Calculated properties

Within DFT-r2SCAN, a neutral bismuth-on-tellurium antisite in BiLa2Te (space group I41/amd) (supercell of 32 atoms) is found to have a density of states within about 0.4 eV of the Fermi level of 0.462 states/eV per atom.
Within r²SCAN+SOC, a beryllium substitutional on copper in L12 AuCu3 (1 out of 24) (remark: doubtful) is found to have a density of states within about 0.4 eV of the Fermi level of 0.292 states/eV per atom.